At the PBE0-D3(BJ)/SMD//B3LYP-D4 level, the splitting of the silicon–nitrogen bond of Si(OH)₂-NH in the Si(OH)₂NH(SiH₂NH)₂ ring, a molecular model of silicon nitride, on reaction with HF₂⁻ in water (3 added explicit waters, c(etchant) = 1 mol/L, associative path instead of the lowest path located) (remark: this method missed its lab check; ωB97M-V's Si-N barriers are far below those from measured etch rates) shows a ΔG‡(25 °C, largest rise from reactants or any earlier minimum) of 67.6 kJ/mol.

At the r2SCAN-D4/SMD//B3LYP-D4 level, aqueous-phase scission of the silicon–nitrogen bond in Si(NH₂)₃-N(CH₃)SiH₃ (a molecular model for SiCN) by the OH⁻ ion (3 additional explicit water molecules, 1 M etchant, associative mechanism) (remark: this method missed its lab check; ωB97M-V's Si-N barriers are far below those from measured etch rates) shows a ΔG‡(25 °C, largest rise from reactants or any earlier minimum) of 61.3 kJ/mol and a log10 of the reaction rate per bond in 1/s from the Eyring equation at 25 °C with 1 M etchant of 2.0.

At the PBE0-D3(BJ)/SMD//B3LYP-D4 level, Si–N bond cleavage in Si(OH)₃-NHSi(CH₃)₃ (a cluster model of SiCN) by HF in aqueous solution (3 additional explicit water molecules, 1 M etchant, associative mechanism) (remark: this method missed its lab check; ωB97M-V's Si-N barriers are far below those from measured etch rates) shows a ΔG‡(25 °C, largest rise from reactants or any earlier minimum) of 28.0 kJ/mol and a log10 of the reaction rate per bond in 1/s from the Eyring equation at 25 °C with 1 M etchant of 7.9.

At the LC-ωPBE-D3(BJ)/SMD//B3LYP-D4 level, the wet-etch reaction in which aqueous HF₂⁻ breaks the Ge-Ge bond of germanium modeled as a GeH(GeH₃)F-GeH₃ cluster (3 additional explicit water molecules, 1 M etchant, associative mechanism) (remark: this method missed its lab check; ωB97M-V's barriers for Ge and SiGe are far above those from measured etch rates) shows a ΔG‡(25 °C, largest rise from reactants or any earlier minimum) of 155.0 kJ/mol and a log10 of the reaction rate per bond in 1/s from the Eyring equation at 25 °C with 1 M etchant of -14.4.

At the LC-ωPBE-D3(BJ)/SMD//B3LYP-D4 level, Si nitride Si-N bond cleavage by HF₂⁻ (Si(NH₂)₂F-NHSiH₃ cluster, aqueous phase) (4 additional H2O treated explicitly, etchant at 1 mol dm⁻³, associative route as a second alternative to the lowest found) (remark: this method missed its lab check; ωB97M-V's Si-N barriers are far below those from measured etch rates) shows a ΔG‡(25 °C, largest rise from reactants or any earlier minimum) of 52.2 kJ/mol.

According to ωB97M-V/C-PCM//B3LYP-D4, Ge-Ge bond breaking by HF in aqueous germanium etching (cluster model Ge(GeH₃)₂(OH)-GeH₃) (3 additional explicit water molecules, 1 M etchant, direct pathway without an adduct, not the lowest path found) (remark: this method missed its lab check; rough, as a constrained structure stands in for a saddle; ωB97M-V's barriers for Ge and SiGe are far above those from measured etch rates) has a ΔG‡(25 °C, largest rise from reactants or any earlier minimum) of 163.0 kJ/mol.

According to r2SCAN-D4/SMD//B3LYP-D4, the cleavage of the Si–H bond in Si(SiH₃)F₂-H (Si cluster model) by aqueous HF₂⁻ (3 additional explicit water molecules, 1 M etchant, associative mechanism) (remark: this method missed its lab check) has a ΔG‡(25 °C, largest rise from reactants or any earlier minimum) of 29.4 kJ/mol and a log10 of the reaction rate per bond in 1/s from the Eyring equation at 25 °C with 1 M etchant of 7.6.

At the LC-ωPBE-D3(BJ)/SMD//B3LYP-D4 level, the aqueous cleavage of the Si-F bond of Si(OH)2F-F by acid hydrolysis with H3O⁺ (3 further explicit waters, etchant at 1 mol/L, associative path) (remark: this method missed its lab check; probably too high, as the hydronium must stay beside the bond) shows a ΔG‡(25 °C, largest rise from reactants or any earlier minimum) of 91.5 kJ/mol and a log10 of the reaction rate per bond in 1/s from the Eyring equation at 25 °C with 1 M etchant of -3.2.